DFT-r2SCAN gives cubic La₆Pt₁₃Zn₄ intermetallic (Im3̄m) an optical absorption per unit volume of a small spherical particle in water between 400 and 700 nm of 16 μm²/μm³ and an optical absorption per unit volume of a small spherical particle in water between 700 and 1350 nm of 5.1 μm²/μm³.
DFT-r2SCAN predicts that tetragonal La₂ZrIr₄Ga₃ intermetallic (P4̄m2) has an optical absorption per unit volume of a small spherical particle in water between 400 and 700 nm of 13 μm²/μm³ and an optical absorption per unit volume of a small spherical particle in water between 700 and 1350 nm of 4.8 μm²/μm³.